Formula & Space group & Theory & Result \\
\hline
MoTi2N3 & I4/mmm, no. 139 & DFT-PBEsol & ρ 6.822 g/cc; mean NN distance 2.097 Å; lattice constant a 2.995 Å; c-axis lattice parameter 12.69 Å; ⟨d⟩ from the Mo site to its 6 NNs 2.130 Å \\
NaSbN2 & R-3m, no. 166 & DFT-r2SCAN & ρ 5.762 g/cc; mean NN distance 2.242 Å; lattice constant a 3.171 Å; c-axis lattice parameter 17.16 Å; ⟨d⟩ from the Sb site to its 6 NNs 2.149 Å \\